DFT results

Task: estimate the r2SCAN+rVV10 result for tellurium replacing selenium in orthorhombic AsGeSe (space group No. 52) (remark: this charge state isn't settled).
Answer: QTAIM charge of the Te atom with the defect in the -2 charge state -0.27 e